Simulation summary

| crystal | space group | functional | result |
|---|---|---|---|
| antimony tritelluride (Sb2Te3) | P-3m1, No. 164 | G₀W₀@HSE06 with spin-orbit coupling | E_inv (G0W0, negative for inverted bands) 0.10 eV; classification margin from one-shot GW 0.10 eV |
| Ag1 Bi1 Cd1 Sn1 Sr2 | P3m1, No. 156 | G₀W₀@HSE06 with spin-orbit coupling | E_inv (G0W0, negative for inverted bands) -0.06 eV; classification margin from one-shot GW 0.06 eV; lasting inversion energy E_inv at the G_0W_0 level -0.06 eV |